Calculated properties

crystal; symmetry; case; theory; result
wurtzite magnesium telluride; -; -1.5% biaxial strain in the (0001) plane; PBEsol; "strain energy 2.836 meV per atom; average in-plane stress (tensile positive) -0.909 GPa"
wurtzite indium phosphide; P6₃mc; -1.6% biaxial strain in the (11-20) plane; CHGNet 0.3.0 (machine-learned potential); "strain energy 1.091 meV per atom; average in-plane stress (tensile positive) -0.374 GPa"
Cd4SSeTe2; P-42m; +6.75% shear strain between [001] and [100]; PET-OMAD-S+D3(BJ) (machine-learned potential); "strain energy 7.498 meV per atom; τ_shear 1.238 GPa"
CuFr₅O₂Po; P4/mmm; +0.5% uniaxial strain along [110]; r2SCAN+rVV10; "strain energy 0.079 meV per atom; uniaxial stress (+ tensile, − compressive) 0.119 GPa"